Simulation summary

HISS predicts that a near-interface Ge dangling bond with two Si and one Ge back-bonds at SiO<sub>2</sub> on strain-relaxed Si<sub>0.5</sub>Ge<sub>0.5</sub>(001) (0.9 Å into the Si0.5Ge0.5 from interface 1, total charge 0, reaction: Ge-H + H2O → Ge-OH + H2) (remark: one path at one site in one model; not checked against measurements) has an E(initial) w.r.t. isolated passivated site (q = 0) + gas-phase H<sub>2</sub>O of -0.17 eV, a transition-state energy relative to the isolated neutral passivated site and gas-phase H<sub>2</sub>O of 2.23 eV and a FS energy vs. lone neutral passivated center and H<sub>2</sub>O(g) of 1.21 eV.

HISS gives a threefold-coordinated In atom (two P neighbors, one O neighbor, one dangling bond) near the Al<sub>2</sub>O<sub>3</sub>/In-terminated InP(001) interface (0.4 Å into the InP from interface 2, the lower cation-terminated (001) face of InP against Al2O3, total charge 0, reaction: In-H + H2O → In-OH + H2) (remark: one path at one site in one model; an end point may not be fully relaxed; not checked against measurements) an E(initial) w.r.t. isolated passivated site (q = 0) + gas-phase H<sub>2</sub>O of -0.37 eV, a transition-state energy relative to the isolated neutral passivated site and gas-phase H<sub>2</sub>O of 0.58 eV and a FS energy vs. lone neutral passivated center and H<sub>2</sub>O(g) of -0.67 eV.

r2SCAN predicts that a near-interface Si dangling bond with three O back-bonds at SiO<sub>2</sub>/Si(001) (3.1 Å into the amorphous SiO2 from interface 1, total charge 0, reaction: Si-Cl + H2O → Si-OH + HCl) (remark: one path at one site in one model; the reactants have a lower arrangement; not checked against measurements) has an E(initial) w.r.t. isolated passivated site (q = 0) + gas-phase H<sub>2</sub>O of 0.24 eV.